DFT results

the (1 0 1) TiAl$_3$ surface (space group I4/mmm, tetragonal) (D0_22 structure, 17.4 Å slab relaxed in a 1×1 surface cell, cleaved between planes 0.87 Å apart, Al-terminated on both sides, one face, outermost Al atom) was studied in DFT (r2SCAN) (remark: r2SCAN probably overstates the clean faces' magnetism), where its shortest Al-Al distance, lower of its 2 distinct values equals 2.63 Å, its d$_{min}$(Al-Al), higher of 2 distinct values equals 2.657 Å, its μ$_{min}$ of 2 distinct atomic magnetic moments equals 0.00 Bohr magnetons and its higher of the 2 distinct atomic magnetic moments equals 0.02 Bohr magnetons.